MgInTiS4 [Imma]
functional: r2SCAN
bulk modulus: 76 GPa

Sc4Mg5Pd2 [P2/m]
functional: r2SCAN
bulk modulus: 53 GPa

Ba2Sc2(B2O5)(BO3)2 [C2/c]
functional: r2SCAN
bulk modulus: 101 GPa

Pd9AlSn2 [P4/mmm]
functional: r2SCAN
bulk modulus: 171 GPa

Sr5CrN5 [C2/m]
functional: r2SCAN
bulk modulus: 49 GPa

Ba6PtP2 [C2/m]
functional: r²SCAN+rVV10
bulk modulus: 15 GPa

Ag4CdSi2S7 [Cc]
functional: r2SCAN
bulk modulus: 52 GPa

Ti5VZn4 [P4/mmm]
functional: r2SCAN
bulk modulus: 124 GPa

Sc8RhGa2 [C2/m]
functional: r2SCAN
bulk modulus: 74 GPa

BaYSe2F [P4/mmm]
functional: r²SCAN+rVV10
bulk modulus: 62 GPa

Fe2Ti3Nb(PO4)6 [P1]
functional: r²SCAN+U
bulk modulus: 137 GPa

PtAlSn [F-43m]
functional: r2SCAN
bulk modulus: 133 GPa

Ba2MgZn4In3 [P-4m2]
functional: r2SCAN
bulk modulus: 44 GPa

Y4SbS3 [Cmmm]
functional: r2SCAN
bulk modulus: 87 GPa

AgBiP2S6 [P-1]
functional: r²SCAN+rVV10
bulk modulus: 29 GPa

Ba3Hf2VO9 [C2/m]
functional: r²SCAN+U
bulk modulus: 167 GPa

Mn3Fe3Si2 [R3m]
functional: r2SCAN
bulk modulus: 138 GPa

SbO(PO4) [P212121]
functional: r2SCAN
bulk modulus: 81 GPa

BaLaZnNbO6 [P1]
functional: r2SCAN
bulk modulus: 146 GPa

BiMg2VO6 [Pnma]
functional: r2SCAN
bulk modulus: 87 GPa

La3Mg2Pt2AuIn [Amm2]
functional: r2SCAN
bulk modulus: 77 GPa

NbV4W [F-43m]
functional: r2SCAN
bulk modulus: 225 GPa

TiCuGaSi [P4/nmm]
functional: r2SCAN
bulk modulus: 128 GPa

CaNi3 [R-3m]
functional: r2SCAN
bulk modulus: 116 GPa

YMg2Au3 [P-3m1]
functional: r2SCAN
bulk modulus: 85 GPa

LaPt2Ge [Cmcm]
functional: r2SCAN
bulk modulus: 126 GPa

ScZr3C2Te2 [P3m1]
functional: r2SCAN
bulk modulus: 132 GPa

AgSn2Te3 [Immm]
functional: r²SCAN+rVV10
bulk modulus: 54 GPa

Ti3Nb3Ir2 [R32]
functional: r2SCAN
bulk modulus: 208 GPa

Sc3Ag2Zn [P-3m1]
functional: r2SCAN
bulk modulus: 87 GPa

YCo12B6 [R-3m]
functional: r2SCAN
bulk modulus: 214 GPa

Cu2HgSnSe2S2 [Fmm2]
functional: r2SCAN
bulk modulus: 65 GPa